{"formula": "(100)-oriented BaZnAl3 surface", "sg": "I-4m2, No. 119", "case": "8.9 Å slab", "xc": "r2SCAN+SOC", "D(E) averaged from about 0.2 eV below to about 0.2 eV above EF [states/eV per atom]": 0.483}
{"formula": "(100)-oriented In2BP3 surface", "sg": "I-4m2, No. 119", "case": "7.5 Å slab", "xc": "sX-LDA", "remark": "doubtful: it includes the strain energy of another functional's geometry", "surface formation energy [J m⁻²]": 0.64}
{"formula": "(110)-oriented TaV2Ru surface", "sg": "F-43m, No. 216", "case": "8.6 Å slab", "xc": "r2SCAN+SOC", "D(E) averaged from about 0.2 eV below to about 0.2 eV above EF [states/eV per atom]": 1.012}
{"formula": "potassium manganese chloride (KMnCl3)", "sg": "P21/m, No. 11", "case": "(001) surface plane, 8.0 Å slab", "xc": "HSE06", "remark": "not the ground state", "surface formation energy [J m⁻²]": 0.06}
{"formula": "Pt2Fe2NiSi2", "sg": "Cm, No. 8", "xc": "PBEsol", "D(E) averaged from about 0.4 eV below to about 0.4 eV above EF [states/eV per atom]": 0.774, "spin polarization near the Fermi level [%]": -46.15, "shear modulus (VRH average) [GPa]": 70.44, "polycrystalline Young's modulus (Hill) [GPa]": 190.1, "largest normal-mode wavenumber at the simulation cell's Brillouin-zone center [cm^-1]": 361.3, "max. atomic spin moment ms [μB]": 2.345}
{"formula": "In6Ga4As3P3Sb4", "sg": "C222", "xc": "GAM", "mixing energy relative to In3Ga2As3Sb2 and In3Ga2P3Sb2 in the I-4m2 structure [meV atom⁻¹]": 0.486}
{"formula": "YMn4Si2", "sg": "Cmmm, No. 65", "xc": "PBEsol", "remark": "without LO-TO splitting", "maximum zone-center phonon frequency (no LO-TO splitting) [cm^-1]": 453}
{"formula": "ScAu", "case": "(110)-cut slab, ≈14 Å thick, Sc → Li substitution at the outermost Sc sites", "xc": "HSE06", "theoretical band gap [eV]": 0.00}
{"formula": "(11-20)-oriented BaGaAl surface", "sg": "P-6m2, No. 187", "case": "4.4 Å slab", "xc": "PBEsol+D3(BJ)", "theoretical band gap [eV]": 0.00}
{"formula": "InGaS2Se", "sg": "Cmc21", "xc": "SCAN+rVV10", "remark": "doubtful: it includes the strain energy of another functional's geometry", "enthalpy of formation [eV atom⁻¹]": -0.75}
{"formula": "Mg2Rh2Zn", "sg": "P4/mbm, No. 127", "xc": "LDA", "D(E) averaged from about 0.4 eV below to about 0.4 eV above EF [states/eV per atom]": 0.551}
{"formula": "Sc6Sb2As3Te", "sg": "C2/m", "case": "neutral Sc vacancy (next to 3 As, 1 Sb and 2 Te), 36-atom cell, from the pure elements", "xc": "HSE06", "remark": "doubtful: it includes the strain energy of another functional's geometry", "formation energy E_f [eV]": 2.98}
{"formula": "TaRuSi", "sg": "Pnma, No. 62", "xc": "PET-MAD-S 1.6 (machine-learned potential)", "enthalpy of formation [eV atom⁻¹]": -0.71}
{"formula": "K2NaUCl6", "sg": "Fm-3m, No. 225", "xc": "HSE06", "max. atomic spin moment ms [μB]": 2.912}
{"formula": "ScZr9In2", "sg": "P4/mmm", "case": "Sn substituting for In, 1 in 4", "xc": "PBEsol", "D(E) averaged from about 0.4 eV below to about 0.4 eV above EF [states/eV per atom]": 1.143}
{"formula": "CaMgAuIn", "sg": "Cmc21, No. 36", "xc": "PBEsol", "remark": "without LO-TO splitting", "maximum zone-center phonon frequency (no LO-TO splitting) [cm^-1]": 238}
{"formula": "LaFeO3", "sg": "Imma", "case": "neutral Fe vacancy, 40-atom cell, from the pure elements", "xc": "r2SCAN", "formation energy E_f [eV]": 2.96}
{"formula": "stage-1 LiC6", "xc": "PET-OMat-S (machine-learned potential)", "enthalpy of formation [eV atom⁻¹]": -0.15}
{"formula": "NiNbO4", "sg": "I41md, No. 109", "xc": "r2SCAN", "enthalpy of formation [eV atom⁻¹]": -2.07}
{"formula": "In3Ga3Se5Te", "sg": "P3m1, No. 156", "case": "neutral In_{Ga} (site 2 of 3), supercell of 48 atoms", "xc": "r2SCAN+D3(BJ)", "average outward displacement of the defect's nearest neighbors [Å]": 0.133, "maximum host-atom displacement [Å]": 0.150}
{"formula": "Pd3Si4", "sg": "C2/m", "xc": "revTPSS", "D(E) averaged from about 0.4 eV below to about 0.4 eV above EF [states/eV per atom]": 0.330}
{"formula": "tungstenite (tungsten disulfide)", "sg": "P63/mmc, No. 194", "case": "La_{W}, 1 out of 8", "xc": "r2SCAN+rVV10", "remark": "doubtful: the moment doesn't fit the electron count, so bands are partly filled on this k-mesh", "total magnetization of the cell [μB]": 2.875, "max. atomic spin moment ms [μB]": 0.427}
{"formula": "KP2BiSe6", "sg": "P21", "xc": "HSE06", "theoretical largest energy gap near the Fermi level [eV]": 2.655, "theoretical energy separation between the highest filled and lowest empty states [eV]": 2.655}
{"formula": "(101)-oriented Sc5Au4In surface", "sg": "P4/mmm, No. 123", "case": "13.2 Å slab", "xc": "rMS-RPBEl", "D(E) averaged from about 0.2 eV below to about 0.2 eV above EF [states/eV per atom]": 0.662}
{"formula": "TiVB2", "sg": "Pm, No. 6", "xc": "RPA@r2SCAN", "mixing energy relative to VB and TiB in the Cmcm structure [meV atom⁻¹]": 1.597}
{"formula": "PtZn7", "sg": "Fm-3m, No. 225", "case": "Ni_{Pt}, 1 out of 4", "xc": "GAM", "D(E) averaged from about 0.4 eV below to about 0.4 eV above EF [states/eV per atom]": 0.262}
{"formula": "SrZrPd2", "sg": "P4/mmm", "xc": "PBEsol", "B0 [GPa]": 81}
{"formula": "La8Co3Pd", "sg": "R-3m, No. 166", "xc": "WC", "D(E) averaged from about 0.4 eV below to about 0.4 eV above EF [states/eV per atom]": 1.014}
{"formula": "InGaAl2P4", "sg": "I-4", "case": "Ge substituting for Al (site 2 of 2), 1 in 10", "xc": "r2SCAN", "cell parameter a [Å]": 5.593, "c lattice constant [Å]": 11.12, "⟨d⟩ from the doped site to its 4 NNs [Å]": 2.429, "volumetric strain based on volume per atom [%]": 0.467}
{"formula": "(110)-oriented IrInO4 surface", "sg": "I41md, No. 109", "case": "4.6 Å slab", "xc": "PBEsol", "surface formation energy [J m⁻²]": 1.21}
{"formula": "CoCu5Al4", "sg": "C2/m, No. 12", "case": "neutral Co_{Cu} (next to 5 Al, 2 Co and 4 Cu), supercell of 30 atoms", "xc": "r2SCAN", "average outward displacement of the defect's nearest neighbors [Å]": -0.024, "maximum host-atom displacement [Å]": 0.125}
{"formula": "scandium polonide (ScPo)", "sg": "P63/mmc, No. 194", "case": "(11-20) surface plane, 6.0 Å slab", "xc": "r2SCAN+D3(BJ)", "WF [eV]": 3.35}